CoSi2 (Fm-3m) (fluorite-type structure, under a constant hydrostatic pressure of 4 GPa, in tension along [100], other stresses relaxed, stress and strain counted from the hydrostatic state) was studied in DFT-PBEsol (remark: past the first instability in r2SCAN), where its true tensile stress at 60% strain equals 45.3 GPa, its true tensile stress at 62.5% strain equals 45.2 GPa, its true tensile stress at 65% strain equals 45.0 GPa, its true tensile stress at 67.5% strain equals 44.7 GPa and its true tensile stress at 70% strain equals 44.3 GPa.
Within RPBE, cubic NiAl (Pm-3m) ([111] tensile test under a steady hydrostatic tensile preload of 2 GPa, otherwise free to deform, stress and strain zeroed after preloading) (remark: past the first instability in r2SCAN) is found to have a true tensile stress at 12.5% strain of 17.1 GPa, a true tensile stress at 15% strain of 17.9 GPa, a true tensile stress at 17.5% strain of 18.3 GPa, a true tensile stress at 20% strain of 18.6 GPa, a true tensile stress at 22.5% strain of 18.7 GPa and a true tensile stress at 25% strain of 18.7 GPa.
Within DFT-r2SCAN, ordered C-for-Si substitution (1 per 16 Si sites) in Si (Fd-3m) (charge-neutral Si15C cell with F-43m symmetry, under [111] uniaxial tensile stress, remaining stresses zero) is found to have a true tensile stress at 1% strain of 2.00 GPa, a true tensile stress at 2.5% strain of 4.90 GPa, a true tensile stress at 5% strain of 9.33 GPa, a true tensile stress at 7.5% strain of 13.1 GPa, a true tensile stress at 8.8% strain of 14.3 GPa and a true tensile stress at 10% strain of 15.0 GPa.
cubic Al (Fm-3m) (relaxed [111] tensile loading at a fixed hydrostatic pressure of 8 GPa, with the pressurized crystal as the stress and strain reference) was studied in RPBE, where its true tensile stress at 15% strain equals 13.6 GPa and its true tensile stress at 17.5% strain equals 14.8 GPa.
cubic RuAl (Pm-3m) (under [110] uniaxial tensile stress) was studied in DFT-PBEsol, where its true tensile stress at 1% strain equals 2.95 GPa, its true tensile stress at 2.5% strain equals 7.17 GPa, its true tensile stress at 5% strain equals 13.5 GPa, its true tensile stress at 7.5% strain equals 19.1 GPa, its true tensile stress at 10% strain equals 23.9 GPa and its true tensile stress at 12.5% strain equals 28.0 GPa.
Within DFT-PBEsol, ordered S-for-N substitution (1 per 8 N sites) in AlN (P63mc) (WZ structure, P3m1 Al8N7S cell, charge state q = 0, tension ∥ [0001], other σij = 0) is found to have a true tensile stress at 1% strain of 2.81 GPa, a true tensile stress at 2.5% strain of 7.16 GPa, a true tensile stress at 5% strain of 14.2 GPa, a true tensile stress at 7.5% strain of 20.8 GPa, a true tensile stress at 10% strain of 26.3 GPa and a true tensile stress at 12.5% strain of 29.6 GPa.
Within DFT-r2SCAN, hexagonal GaN (P63mc) (wurtzite-type, uniaxial tensile stress ∥ [2-1-10] added to a fixed isotropic tension of 2 GPa, cell otherwise relaxed, stress and strain taken from the prestressed state) is found to have a true tensile stress at 1% strain of 2.91 GPa, a true tensile stress at 2.5% strain of 7.10 GPa, a true tensile stress at 5% strain of 13.5 GPa, a true tensile stress at 7.5% strain of 19.1 GPa, a true tensile stress at 10% strain of 24.0 GPa and a true tensile stress at 12.5% strain of 28.3 GPa.
Ordered Sc-for-Ga substitution (1 per 8 Ga sites) in GaAs (F-43m) (charge-neutral Ga7ScAs8 cell with F-43m symmetry, under [111] uniaxial tensile stress, remaining stresses zero) was studied in DFT-PBEsol, where its true tensile stress at 1% strain equals 0.96 GPa, its true tensile stress at 2.5% strain equals 2.39 GPa, its true tensile stress at 5% strain equals 4.71 GPa, its true tensile stress at 7.5% strain equals 6.81 GPa, its true tensile stress at 10% strain equals 8.63 GPa and its true tensile stress at 12.5% strain equals 9.96 GPa.